{"compound": "wurtzite gallium nitride", "system": "vacancy–manganese defect pair (V_N–Mn_Ga), M_tot = 4 μ_B at q = +3, M_tot = 3 μ_B at q = +2", "method": "HSE", "mass-weighted displacement ΔQ between the charge states (+3/+2) [amu^½ Å]": 3.79, "largest displacement of an atom between the charge states (+3/+2) [Å]": 0.25}
{"compound": "4H-SiC", "space_group": "P63mc", "system": "As on Si's site next to Sc on Si's site, on the hexagonal site of Si and the quasi-cubic site of Si, net spin 1 μB at charge +1 and 0 μB at charge 0", "method": "HSE", "mass-weighted displacement ΔQ between the charge states (+1/0) [amu^½ Å]": 1.08, "largest displacement of an atom between the charge states (+1/0) [Å]": 0.13}
{"compound": "alpha-Al2O3", "space_group": "R-3c", "system": "As on O's site, net spin 1 μB at charge +2 and 0 μB at charge +1", "method": "HISS", "remark": "one charge is never the lowest (negative U)", "mass-weighted displacement ΔQ between the charge states (+2/+1) [amu^½ Å]": 2.35, "largest displacement of an atom between the charge states (+2/+1) [Å]": 0.19}
{"compound": "monoclinic HfO2", "space_group": "P21/c", "system": "Al on Hf's site next to Al on Hf's site, net spin 1 μB at charge -1 and 0 μB at charge -2, in a metastable form at charge -2", "method": "r²SCAN", "remark": "one charge is never the lowest (negative U)", "mass-weighted displacement ΔQ between the charge states (-1/-2) [amu^½ Å]": 3.62, "largest displacement of an atom between the charge states (-1/-2) [Å]": 0.47}
{"compound": "diamond cubic silicon", "system": "nitrogen–germanium defect pair (N_Si–Ge_Si), M_tot = 1 μ_B at q = 0, M_tot = 0 μ_B at q = -1", "method": "DD-r2SCAN", "mass-weighted displacement ΔQ between the charge states (0/-1) [amu^½ Å]": 2.79, "largest displacement of an atom between the charge states (0/-1) [Å]": 0.28}
{"compound": "HfZrO4", "space_group": "Pc", "system": "N on O's site, on the O site with 2 Hf + 1 Zr neighbours at a mean 2.11 Å, net spin 1 μB at charge 0 and 0 μB at charge -1, in a metastable form at charge -1", "method": "r²SCAN", "remark": "one charge is never the lowest (negative U)", "mass-weighted displacement ΔQ between the charge states (0/-1) [amu^½ Å]": 2.69, "largest displacement of an atom between the charge states (0/-1) [Å]": 0.12}
{"compound": "anatase titanium dioxide", "space_group": "I4₁/amd, #141", "system": "substitutional nitrogen on the oxygen site (N_O), total spin moment of 1 μB in the +2 charge state and 0 μB in the +1 charge state, with a metastable structure in the +1 charge state", "method": "HISS", "remark": "one charge is never the lowest (negative U); it has rearranged away from the named sites", "mass-weighted displacement ΔQ between the charge states (+2/+1) [amu^½ Å]": 4.37, "largest displacement of an atom between the charge states (+2/+1) [Å]": 0.67}
{"compound": "Si-site Ga near the a-SiO₂/a-InGaZnO₄ interface", "system": "a-SiO₂ side, 1.8 Å from interface 2, site with 4 O nearest neighbors", "method": "HSE", "remark": "one site in one model; a metastable level; involves a charge at which the stack's own anions bond to each other; not converged with the cell's size; this method missed its lab check; includes rebonding", "mass-weighted displacement ΔQ between the charge states (+1/0) [amu^½ Å]": 9.8}
{"compound": "wurtzite aluminum nitride", "space_group": "P6₃mc, #186", "system": "substitutional lithium on the aluminum site (Li_Al), M_tot = 2 μ_B at q = 0, M_tot = 1 μ_B at q = -1", "method": "DD-r2SCAN", "mass-weighted displacement ΔQ between the charge states (0/-1) [amu^½ Å]": 1.27, "largest displacement of an atom between the charge states (0/-1) [Å]": 0.14}
{"compound": "oxygen vacancy near the HfO₂/GaN(0001) interface", "system": "4.7 Å into amorphous HfO₂ from interface 2 (N face, (000-1), of GaN), site bonded to 3 Hf", "method": "HSE", "remark": "one site in one model; one charge is only metastable; the glass itself may hold the carrier; not converged with the cell's size; a lower structure may be missing; this method missed its lab check; includes rebonding", "mass-weighted displacement ΔQ between the charge states (+2/0) [amu^½ Å]": 18.4}
{"compound": "Al-site Zn near the a-Al₂O₃/a-InGa₃Zn₂O₈ interface", "system": "a-InGa₃Zn₂O₈ side, 0.2 Å from interface 1, site with 5 O nearest neighbors", "method": "HSE", "remark": "one site in one model; a metastable level; involves a charge at which the stack's own anions bond to each other; this method missed its lab check; includes rebonding", "mass-weighted displacement ΔQ between the charge states (+1/0) [amu^½ Å]": 6.7}
{"compound": "zinc blende gallium arsenide", "space_group": "F-43m, #216", "system": "hydrogen–arsenic defect pair (Hᵢ–As_Ga), total spin moment of 0 μB in the +1 charge state and 1 μB in the 0 charge state, with a metastable structure in the +1 charge state", "method": "r²SCAN", "remark": "one charge is never the lowest (negative U)", "mass-weighted displacement ΔQ between the charge states (+1/0) [amu^½ Å]": 1.41, "largest displacement of an atom between the charge states (+1/0) [Å]": 0.06}